First-principles data

| crystal | space group | case | theory | remark | result |
|---|---|---|---|---|---|
| zinc indium gallium oxide (ZnInGaO4) | R3m, No. 160 | substitutional lanthanum on the gallium site, ordered model, neutral, 1e20 defects/cm³ | PBEsol (partly with r2SCAN force constants) + T-matrix and Boltzmann transport | the same calculation in r2SCAN missed its lab check; the real, disordered material conducts heat much less well | average phonon-defect scattering rate at 1.5 THz due to the mass difference only 0.73 ns⁻¹ |
| wurtzite GaN | P63mc | Pt on Ga's site, charge -1, 2 unpaired electrons, no free-carrier scattering, 1e20 defects/cm³ | r2SCAN + T-matrix and Boltzmann transport | this method missed its lab check on dopants that give free carriers; leaves out scattering by the defect's spin or reorientation | average phonon-defect scattering rate at 1 THz due to the mass difference only 0.17 ns⁻¹; average phonon-defect scattering rate at 1.5 THz due to the mass difference only 1.1 ns⁻¹; average phonon-defect scattering rate at 2 THz due to the mass difference only 5.0 ns⁻¹; average phonon-defect scattering rate at 3 THz due to the mass difference only 100 ns⁻¹; average phonon-defect scattering rate at 4 THz due to the mass difference only 75 ns⁻¹; average phonon-defect scattering rate at 6 THz due to the mass difference only 33 ns⁻¹ |
| zinc oxide (ZnO) | - | substitutional platinum on the zinc site, charge -1, 1 unpaired electron, Pt relaxed off the site, no free-carrier scattering, 1e20 defects/cm³ | PBEsol (partly with r2SCAN force constants) + T-matrix and Boltzmann transport | the same calculation in r2SCAN missed its lab check on dopants that give free carriers; leaves out scattering by the defect's spin or reorientation; the longest shear waves are probably too slow | average phonon-defect scattering rate at 0.5 THz due to the mass difference only 0.054 ns⁻¹; average phonon-defect scattering rate at 1 THz due to the mass difference only 1.1 ns⁻¹ |
| α-Al2O3 | R-3c, No. 167 | substitutional hafnium on the aluminum site, charge -1, no free-carrier scattering, 1e20 defects/cm³ | r2SCAN + T-matrix and Boltzmann transport | this method missed its lab check on dopants that give free carriers | average phonon-defect scattering rate at 2 THz due to the mass difference only 3.8 ns⁻¹; average phonon-defect scattering rate at 3 THz due to the mass difference only 57 ns⁻¹; average phonon-defect scattering rate at 4 THz due to the mass difference only 550 ns⁻¹; average phonon-defect scattering rate at 6 THz due to the mass difference only 90 ns⁻¹; average phonon-defect scattering rate at 8 THz due to the mass difference only 71 ns⁻¹; average phonon-defect scattering rate at 12 THz due to the mass difference only 43 ns⁻¹ |
| ZnTe | F-43m | In on Zn's site, charge +1, no free-carrier scattering, 1e20 defects/cm³ | r2SCAN + T-matrix and Boltzmann transport | this method missed its lab check on dopants that give free carriers; the change in the bonds probably reaches beyond the atoms calculated | average phonon-defect scattering rate at 0.5 THz due to the mass difference only 0.015 ns⁻¹; average phonon-defect scattering rate at 1 THz due to the mass difference only 0.58 ns⁻¹; average phonon-defect scattering rate at 1.5 THz due to the mass difference only 11 ns⁻¹; average phonon-defect scattering rate at 2 THz due to the mass difference only 7.6 ns⁻¹ |
| aluminum nitride (AlN) | - | substitutional cobalt on the aluminum site, charge +2, no free-carrier scattering, 1e20 defects/cm³ | PBEsol (partly with r2SCAN force constants) + T-matrix and Boltzmann transport | the same calculation in r2SCAN missed its lab check on dopants that give free carriers; from a small supercell, whose images affect the defect strongly | average phonon-defect scattering rate at 2 THz due to the mass difference only 0.21 ns⁻¹; average phonon-defect scattering rate at 3 THz due to the mass difference only 1.3 ns⁻¹; average phonon-defect scattering rate at 4 THz due to the mass difference only 6.1 ns⁻¹; average phonon-defect scattering rate at 6 THz due to the mass difference only 88 ns⁻¹; average phonon-defect scattering rate at 8 THz due to the mass difference only 50 ns⁻¹; average phonon-defect scattering rate at 12 THz due to the mass difference only 40 ns⁻¹ |
| monoclinic HfO2 | P21/c | P on O's site, threefold O site, charge -1, P relaxed off the site, no free-carrier scattering, 1e20 defects/cm³ | HSE06 (partly with r2SCAN force constants) + T-matrix and Boltzmann transport | the same calculation in r2SCAN missed its lab check on dopants that give free carriers; the host's anharmonic force constants fit less well than usual | average phonon-defect scattering rate at 1.5 THz due to the mass difference only 0.0088 ns⁻¹; average phonon-defect scattering rate at 2 THz due to the mass difference only 0.028 ns⁻¹; average phonon-defect scattering rate at 3 THz due to the mass difference only 0.19 ns⁻¹; average phonon-defect scattering rate at 4 THz due to the mass difference only 1.9 ns⁻¹; average phonon-defect scattering rate at 6 THz due to the mass difference only 15 ns⁻¹; average phonon-defect scattering rate at 8 THz due to the mass difference only 25 ns⁻¹ |
| c-In2O3 | - | substitutional boron on the indium site, C2-symmetric In site, charge +3, 1 unpaired electron, B relaxed off the site, no free-carrier scattering, 1e20 defects/cm³ | PBEsol (partly with r2SCAN force constants) + T-matrix and Boltzmann transport | the same calculation in r2SCAN missed its lab check on dopants that give free carriers; leaves out scattering by the defect's spin or reorientation; rough, as an atom is too loosely held to be harmonic | average phonon-defect scattering rate at 0.5 THz due to the mass difference only 0.014 ns⁻¹; average phonon-defect scattering rate at 1 THz due to the mass difference only 0.20 ns⁻¹; average phonon-defect scattering rate at 1.5 THz due to the mass difference only 0.92 ns⁻¹; average phonon-defect scattering rate at 2 THz due to the mass difference only 2.7 ns⁻¹; average phonon-defect scattering rate at 3 THz due to the mass difference only 11 ns⁻¹; average phonon-defect scattering rate at 4 THz due to the mass difference only 34 ns⁻¹ |
| 4H-SiC | P63mc | Cl on C's site, 4H polytype, hexagonal (h) C site, neutral, 1 unpaired electron, 1e20 defects/cm³ | PBEsol (partly with r2SCAN force constants) + T-matrix and Boltzmann transport | the same calculation in r2SCAN missed its lab check; leaves out scattering by the defect's spin or reorientation; from a small supercell, whose images affect the defect strongly | average phonon-defect scattering rate at 2 THz due to the mass difference only 0.060 ns⁻¹; average phonon-defect scattering rate at 3 THz due to the mass difference only 0.33 ns⁻¹; average phonon-defect scattering rate at 4 THz due to the mass difference only 1.2 ns⁻¹; average phonon-defect scattering rate at 6 THz due to the mass difference only 11 ns⁻¹; average phonon-defect scattering rate at 8 THz due to the mass difference only 48 ns⁻¹; average phonon-defect scattering rate at 12 THz due to the mass difference only 21 ns⁻¹ |
| Ge | - | cobalt at a substitutional site, neutral, 1 unpaired electron, 1e20 defects/cm³ | PBEsol (partly with r2SCAN force constants) + T-matrix and Boltzmann transport | the same calculation in r2SCAN missed its lab check; leaves out scattering by the defect's spin or reorientation; from a small supercell, whose images affect the defect strongly; the host's gap nearly or wholly closes in this functional; sensitive to a small gap between the defect's levels | average phonon-defect scattering rate at 0.5 THz due to the mass difference only 0.00050 ns⁻¹; average phonon-defect scattering rate at 1 THz due to the mass difference only 0.0092 ns⁻¹; average phonon-defect scattering rate at 1.5 THz due to the mass difference only 0.078 ns⁻¹; average phonon-defect scattering rate at 2 THz due to the mass difference only 0.62 ns⁻¹; average phonon-defect scattering rate at 3 THz due to the mass difference only 1.5 ns⁻¹; average phonon-defect scattering rate at 4 THz due to the mass difference only 0.33 ns⁻¹ |